crystal; space group; functional; result
Cl5CuMnRb; C2/c; r2SCAN+U+rVV10; "shortest Cu–Cl bond length 2.26 angstrom; shortest Mn–Cl bond length 2.43 angstrom; shortest Rb–Cl bond length 3.20 angstrom"
type-I clathrate Br4Ge19P4; -; DFT (r2SCAN); "shortest Ge–P bond length 2.37 angstrom; first-neighbor distance r(Ge–Ge) 2.43 angstrom; shortest P–Br bond length 3.34 angstrom; shortest Ge–Br bond length 3.35 angstrom"
Br5Cs2NbSe; I4mm; r2SCAN+rVV10; "shortest Nb–Se bond length 2.32 angstrom; shortest Nb–Br bond length 2.58 angstrom; shortest Cs–Se bond length 3.75 angstrom"
BOF; Cm; r2SCAN+rVV10; "shortest B–F bond length 1.33 angstrom; shortest B–O bond length 1.37 angstrom"
Br8CsNpTl2; P2/m; r2SCAN+rVV10; "shortest Np–Br bond length 2.75 angstrom; shortest Tl–Br bond length 3.03 angstrom; shortest Cs–Br bond length 3.59 angstrom"
Ag3Ga; Imm2; DFT (r2SCAN); shortest Ag–Ga bond length 2.78 angstrom
BaNiRh2; R3m; DFT (r2SCAN); "first-neighbor distance r(Rh–Rh) 2.51 angstrom; shortest Ni–Rh bond length 2.52 angstrom; shortest Ba–Ni bond length 2.98 angstrom"
Cl8HgPb4; C2/m; r2SCAN+rVV10; "shortest Pb–Cl bond length 2.81 angstrom; shortest Hg–Cl bond length 3.26 angstrom"
Ca2CuGe; P21/m; DFT (r2SCAN); "shortest Cu–Ge bond length 2.48 angstrom; shortest Ca–Cu bond length 2.93 angstrom"
CoPuO4; Cmmm; r2SCAN+U; "shortest Pu–O bond length 1.91 angstrom; shortest Co–O bond length 1.96 angstrom"
CuSc5Te8; F-43m; r2SCAN+rVV10; "shortest Cu–Te bond length 2.60 angstrom; shortest Sc–Te bond length 2.76 angstrom"
AlGe2Ni9; P4/mmm; DFT (r2SCAN); "shortest Ni–Ge bond length 2.49 angstrom; first-neighbor distance r(Ni–Ni) 2.49 angstrom; shortest Ni–Al bond length 2.50 angstrom"
AuBaScTe3; C2/m; r2SCAN+rVV10; "shortest Au–Te bond length 2.71 angstrom; shortest Sc–Te bond length 2.92 angstrom; shortest Ba–Te bond length 3.32 angstrom"
Mg2TiGeN4; Pmn21; DFT (r2SCAN); "shortest Ge–N bond length 1.87 angstrom; shortest Ti–N bond length 1.90 angstrom; shortest Mg–N bond length 2.05 angstrom"
VW2Pt8; C2/m; DFT (r2SCAN); "first-neighbor distance r(Pt–Pt) 2.70 angstrom; shortest W–Pt bond length 2.71 angstrom; shortest V–Pt bond length 2.75 angstrom"
AuPdSn2Sr; I-4m2; DFT (r2SCAN); "shortest Au–Sn bond length 2.70 angstrom; shortest Pd–Sn bond length 2.70 angstrom; shortest Sr–Pd bond length 3.63 angstrom"
Ge2LaLiZn2; P-3m1; DFT (r2SCAN); "shortest Zn–Ge bond length 2.52 angstrom; shortest Li–Zn bond length 2.73 angstrom; shortest La–Ge bond length 3.13 angstrom"
Br6Pu2Tl; P-31m; r2SCAN+U; "shortest Pu–Br bond length 2.96 angstrom; shortest Tl–Br bond length 3.35 angstrom"
CaCo2In5; Immm; DFT (r2SCAN); "shortest Co–In bond length 2.51 angstrom; shortest Ca–In bond length 3.51 angstrom"
K2CeI2Cl4; C2/m; r2SCAN+rVV10; "shortest Ce–Cl bond length 2.62 angstrom; shortest Ce–I bond length 3.01 angstrom; shortest K–Cl bond length 3.20 angstrom"
BaPd2Sb; Pmmn; r2SCAN+rVV10; "shortest Pd–Sb bond length 2.69 angstrom; shortest Ba–Pd bond length 3.15 angstrom"
FeZrBr6; C2/c; r2SCAN+U+rVV10; "shortest Zr–Br bond length 2.61 angstrom; shortest Fe–Br bond length 2.63 angstrom"
CoCuInTi; F-43m; DFT (r2SCAN); "shortest Co–In bond length 2.67 angstrom; shortest Ti–Co bond length 2.67 angstrom; shortest Ti–Cu bond length 2.67 angstrom"
C17H8Br2O3; C2/c; r2SCAN+rVV10; "shortest C–H bond length 1.08 angstrom; shortest C–O bond length 1.23 angstrom; first-neighbor distance r(C–C) 1.37 angstrom; shortest C–Br bond length 1.90 angstrom"